Simulation summary

Task: estimate the PBEsol result for TiTaWCo9 in P3m1 (-1.2% uniaxial strain along [0001]).
Answer: volume 11.1 Å³ per atom

Q: What does PET-MAD-S 1.6 (machine-learned potential) give for KScHf2O6 in Amm2 (at 15 GPa)?
A: The volume is 12.6 Å³ per atom.

Q: What does PET-OMat-S (machine-learned potential) give for TiRu3O8 in Immm (+1.6% biaxial strain in the (001) plane)?
A: The volume is 11.0 Å³ per atom.

Task: estimate the PBEsol result for NbMo in R-3m.
Answer: volume 16.7 Å³ per atom